First-principles data

Li2CuSbS4 [Pc], -1% biaxial strain in the (001) plane; CHGNet 0.3.0 (machine-learned potential); atomic volume 21.2 Å³/atom
Cd₃WN₄ [I4̄2m]; HSE12s; atomic volume 15.2 Å³/atom
ordered CoAl₀.₅In₀.₅ [P3̄m1]; MACE-MPA-0 (machine-learned potential); atomic volume 13.4 Å³/atom
Pb₃MgSe₄ [R3̄m], -0.75% [11̄00] uniaxial strain; DFT-PBEsol; atomic volume 26.3 Å³/atom